Calculated properties

At the r2SCAN+rVV10 level, Cd3Te4Zn (P-43m) shows a ΔHf of -0.51 eV/atom.
At the r²SCAN level, BeIr (P-6m2) shows a ΔHf of -0.46 eV/atom.